Calculated properties

Calculations on HI adsorbed on (111)-oriented rhodium after prior adsorption of 1.9 C₅H₅ groups per nm² (slab area 1.57 × 10⁻¹⁴ cm² per cell) with rev-vdW-DF2 yield a shortest I–Rh bond length between adsorbate and surface of 2.64 angstrom and an intra-adsorbate I–H bond length of 1.69 angstrom.